With PBE+D3(BJ), we obtain for AlIn2As3 in P3m1, trigonal a lowest zone-center optical phonon frequency (negative if imaginary) of 32.49 cm-1.

Calculations on Hf2PbSrO6 in Fm-3m, cubic with PBEsol yield a lowest zone-center optical phonon frequency (negative if imaginary) of -171.4 cm-1.